DFT (r2SCAN) predicts that ZrI₂ (#160) has a conduction-band effective mass of 0.57 m₀.
r2SCAN+rVV10 predicts that MnGeP2 (I-42d) has a conduction-band effective mass of 0.73 m₀.
r2SCAN+D4 gives MoO₂S (#38) a conduction-band effective mass of 0.17 m₀.
DFT (r2SCAN) predicts that Rb2P3 (Fmmm) has a conduction-band effective mass of 0.65 m₀.